{"compound": "unsupported (010) nanosheet comprising 6 cationic layers of m-ZrO2 (P21/c)", "system": "1 O replaced by 2 F apiece on each surface per 27 Å² cell", "method": "r²SCAN+rVV10", "remark": "not checked against measurements", "average bond length of 2-fold coordinated surface F [Å]": 2.13, "mean Bader charge of 2-coordinate fluorine at the surface [e]": -0.76, "average bond length of 2-fold coordinated surface O [Å]": 1.97, "mean Bader charge of 2-coordinate oxygen at the surface [e]": -1.18, "average bond length of 3-fold coordinated surface O [Å]": 2.17, "mean Bader charge of 3-coordinate oxygen at the surface [e]": -1.32}
{"compound": "slab model of the orthorhombic Pca21 HfO2 (111) surface (free-standing, 5 cation layers)", "system": "polar c axis, 1×2 supercell, 3 F⁻ adsorbed on the positive surface and as many O replaced by F on the negative surface per 90 Å² cell", "method": "r²SCAN+rVV10", "remark": "not checked against measurements", "average metal–fluorine bond distance for F bonded to 2 cations at the negatively poled surface [Å]": 2.16, "mean Bader charge qB of fluorine with 2 cation neighbours at the negatively polarised face [e]": -0.78, "average metal–oxygen bond distance for O bonded to 2 cations at the negatively poled surface [Å]": 1.99, "mean Bader charge qB of oxygen with 2 cation neighbours at the negatively polarised face [e]": -1.27, "average metal–oxygen bond distance for O bonded to 3 cations at the negatively poled surface [Å]": 2.14, "mean Bader charge qB of oxygen with 3 cation neighbours at the negatively polarised face [e]": -1.33}